Within HSE06 on r2SCAN geometries, an In atom (bonded to 6 O; 2.84 Å from the defect) at interstitial H (charge +1; as a hydroxyl; nearest metals Ga at 2.3 Å, Ga at 2.5 Å, In at 2.8 Å, Ga at 2.8 Å and In at 3.3 Å) in In-Ga-O in the amorphous phase (In:Ga at. ratio 1:5) (remark: such values missed their lab check, which had only other elements; a learned potential made the glass; includes a lasting rearrangement of the glass) is found to have a quadrupole coupling C_Q of ¹¹⁵In of 237 MHz. InGaZnO4 (R3m) with Ta on 4% of the In sites (4.9×10²⁰ cm⁻³) (crystal with Ga and Zn in separate layers, periodic array of neutral dopants, at the undoped r2SCAN lattice, no spin-orbit coupling) was studied in r2SCAN (remark: not checked against measurements), where its shift of the valence band edge on doping (aligned at the host's cores) equals 0.010 eV, its spectral weight kept by the valence band edge equals 99 %, its share of the valence band edge on Ta equals 0.0 %, its shift of the conduction band edge on doping (aligned at the host's cores) equals -0.014 eV, its spectral weight kept by the conduction band edge equals 99 % and its share of the conduction band edge on Ta equals 0.7 %. an O vacancy with added H near the interface of amorphous Al2O3 on β-Ga2O3(-201) (3.1 Å from interface 1 on the amorphous Al2O3 side) was studied in r2SCAN (remark: one site in one model; a lower structure may be missing; not checked against measurements), where its binding energy (positive if bound) relative to a free H atom (Fermi level at the CBM of β-Ga2O3) equals 2.78 eV. Within DD-PBE0 on HSE06 geometries, the Li(Al)–Zn(Al) complex in AlN (aluminum nitride) (charge 0, spin 3/2, about Cs symmetry, nucleus: Al with 4 N at 1.87 to 1.89 Å, 1.89 Å from the atom with the most spin, mean of 2 alike, the lower in isotropic coupling's size of 2 such) (remark: the isotropic part lacks core polarization) is found to have an isotropic ²⁷Al hyperfine coupling a of -8.79 MHz and an axial ²⁷Al hyperfine coupling b (A∥ = a + 2b) of 0.36 MHz. the second transition state in the aqueous oxidation of the Ge-Ge bond of GeH(OH)2-GeH3 (a cluster model of germanium) by H2O2 with HF (3 further explicit waters, etchant at 1 mol/L, its parts already together, multistep oxidation; at this point: Ge-F forms) was studied in B3LYP-D4/C-PCM, where its Ge-Ge distance (bond to the leaving group) equals 2.450 Å, its magnitude of the imaginary frequency equals 121 cm-1, its Ge-F distance (forming bond) equals 2.351 Å and its angle between the forming bond and the bond to the leaving group equals 168 degrees. Within ωB97M-V/SMD//B3LYP-D4, the transition state in the aqueous cleavage of the Ta-N bond of TaO(OH)2-NHTaO(OH)2 (a cluster model of the oxidised surface of a nitride of Ta) by acid hydrolysis with H3O⁺ (3 further explicit waters, etchant at 1 mol/L, hydrolysis; at this point: Ta-N breaks) is found to have a Ta-N Wiberg bond order (bond to the leaving group) of 0.07. Within HISS, H_i near the SiO2/4H-SiC(0001) and (000-1) interfaces (structure model 3) (a-SiO2 on 4H-SiC(000-1), C face, interface 2, 2.4 Å into the SiO2, neighbours 1 O at q = +1, 1 O at q = -1) (remark: one site in one model; includes a wider rearrangement of the stack; its rebonding leaves an atom further out short of a bond; involves a charge that breaks a bond of the interface's own; the H stays a proton, with its electrons on the stack's own atoms; its depth differs with its charge; the same calculation in HSE06 missed its lab check) is found to have an effective correlation energy U (charge 0) of 1.03 eV. Within r2SCAN+rVV10, the etch step (*Ge)2GeBr2 + HCl(g) → (*Ge)GeBr2Cl + *GeH (HCl breaking the Ge-Ge back bond; once the site has reacted with 1 Br2) on Ge(111) with one Br on each top Ge atom (surface unit cell of 1.25 nm²) (remark: an adsorbed atom starts beneath the surface; includes the strain of a crowded layer; other bonds change too; the saddle covers only a later part of the step) is found to have a zero-point correction to the activation barrier (from the start of the path) of -0.06 eV and a zero-point correction to the transition-state energy (relative to the separated reactants) of -0.04 eV. Within r2SCAN with semicore states, an In atom (bonded to 5 O at 2.05 to 2.17 Å) in In-Ga-O in the amorphous phase (In:Ga at. ratio 1:1) (undefected host, quenched structure no. 5) (remark: such values missed their lab check, which had only other elements; a learned potential made the glass; the sign means little, as η is near 1) is found to have a quadrupole coupling C_Q of ¹¹⁵In of -91 MHz. A Cl atom (bonded to Al of the surface; accepting 2 H bonds from O) of reacted SiCl4 (split into Cl3Si (on O) and Cl (on Al)) on hydroxylated (1-102) surface of α-Al2O3 with OH coverages of 4.1 nm⁻² (terminal) and 4.1 nm⁻² (bridging) (adsorption density 0.82 nm⁻²) was studied in HSE06 ΔSCF on r2SCAN+rVV10 geometries (remark: not checked against measurements; other products may be lower), where its core-level Cl 2p3/2 binding-energy shift (relative to Cl bonded to Si in gaseous SiCl4) equals -2.82 eV. Within RPBE, Th substituting for Ir at the Σ9 (221)[1-10] symmetric tilt grain boundary in fcc Ir (one Th atom per 0.45 nm² of boundary, pulled along its normal at 0 K with the lateral lattice held, 76-site bicrystal 5.4 Å across at its narrowest with boundaries 13 Å apart) (remark: not checked against measurements; the boundary with Th gave way in part first, so it may depend much on the loading steps) is found to have a change in the ideal tensile strength from the clean boundary's of -35.3 %. the gas-phase dissociation Nb(tBu)F4 → NbF4 + tBu was studied in ωB97M-V//ωB97X-D3(BJ) (remark: not checked against measurements), where its bond dissociation energy at 0 K equals 1.96 eV.